At the r2SCAN level, a Zn atom (neighbours O at 1.95, 1.99 and 2.01 Å; H at 1.74 Å; nearest metal Zn at 2.89 Å; 1.74 Å from the defect) at an O vacancy holding one H (charge 0; as H on metal; the missing O was bonded to 1 Ga and 2 Zn; nearest metals Ga at 1.6 Å, Zn at 1.9 Å, Zn at 1.9 Å, Zn at 2.9 Å and Ga at 3.2 Å) in amorphous Ga-Zn oxide (Ga:Zn = 1:5) (remark: a learned potential made the glass; it may ionize in a larger cell; this form is never the stable one in HSE06) shows a spin-up minus spin-down s-electron count in the atomic PAW sphere of -0.004 electrons, a np↑ − np↓ within the atomic PAW sphere of 0.001 electrons and an on-site d spin population (PAW sphere) of 0.020 electrons.
According to HSE06 on r2SCAN+rVV10 geometries, the polar Pca2₁ phase of Hf0.5Zr0.5O2 with 12.5 cat.% Ta and N on 6.25% of anion sites (no applied stress, Hf14Zr14Ta4O60N4 quasirandom supercell (one configuration), homogeneous reversal via polar-spacer layer interchange) (remark: another path to the same state is lower) has a calculated Eg (at the transition state) of 4.52 eV.
At the r2SCAN+rVV10 on rev-vdW-DF2 geometries level, an ordered monolayer of the amine C6H7N (R-NH2 → RNH2*, R = phenyl) on pristine (100) face of ZrN (4.77 molecules per square nanometre, with 2 in the computational cell) (remark: not checked against measurements) shows a per-molecule reaction energy ΔEr (from the uncoated surface and gaseous reactant, ΔEr < 0 favorable) of -1.18 eV and a work function of the bare surface of 2.29 eV.
At the ωB97X-D3(BJ) level, the transition state of the gas-phase ligand exchange MoO(CH3)3Cl + Al(CH3)3 → MoO(CH3)4 + Al(CH3)2Cl (singlet path) shows a breaking Mo–Cl bond length of 2.40 Å, a MBO of the breaking Mo–Cl bond of 0.75, a breaking Al–C bond length of 1.99 Å, a MBO of the breaking Al–C bond of 0.94, a distance between the Mo and C atoms of the bond being made of 3.05 Å and a Mayer bond index for the forming Mo-C bond of 0.15.